At the DFT-r2SCAN level, Li3PmHo2S6 in C2/m shows a volume per atom of 20.7 Å³/atom.
According to DFT-r2SCAN, Zr3Co8Cu in R3m has a plasma energy of 2.53 eV, a square root of the mean-square Fermi velocity of 1.84 ×10⁵ m/s, a product of electrical resistivity ρ and carrier mean free path λ of 17.4 ×10⁻¹⁶ Ω m², a minimum unscreened plasma frequency of 2.36 eV, a largest principal value of ωp of 2.61 eV and a resistivity × MFP along the best axis of 17.1 ×10⁻¹⁶ Ω m².
According to DFT-r2SCAN, the 99Ru Mössbauer spectrum of Ca2YRuO6 in Pc has a Ru IS vs. Ru metal of 0.07 mm/s, an eQV_zz(Ru) of -0.22 mm/s, an electric field gradient (EFG) Vzz at ruthenium nuclei of -2.81 ×10²¹ V/m² and a Ru-site field-gradient asymmetry parameter of 0.43.
According to DFT-r2SCAN, Au4ZnAl in C2/c has an avg. Bader vol. (Au) of 21.2 Å^3, an avg. Bader vol. (Zn) of 11.5 Å^3 and an avg. Bader vol. (Al) of 6.2 Å^3.
At the r2SCAN+rVV10 level, Bi4CuTe7 in P-3m1 shows an avg. Bader vol. (Bi) of 26.8 Å^3, an avg. Bader vol. (Cu) of 15.0 Å^3 and an avg. Bader vol. (Te) of 37.6 Å^3.
At the DFT-r2SCAN level, Rh4Ir4Pt in I4/mmm shows a Rh 4d PDOS per atom integrated over occupied states of 8.1, a barycentre of the filled part of the Rh 4d band referenced to the Fermi energy of -3.28 eV, an Ir 5d PDOS per atom integrated over occupied states of 7.8, a barycentre of the filled part of the Ir 5d band referenced to the Fermi energy of -3.78 eV, a Pt 5d PDOS per atom integrated over occupied states of 8.8 and a barycentre of the filled part of the Pt 5d band referenced to the Fermi energy of -4.32 eV.
According to DFT-HSE06, MgPdPtSn in F-43m has a calculated bandgap of 0.00 eV.
According to DFT-r2SCAN, La2Pd6Ge3 in P-62m has a mean Bader charge on lanthanum atoms of 1.63 e, a mean Bader charge on palladium atoms of -0.52 e and a mean Bader charge on germanium atoms of -0.05 e.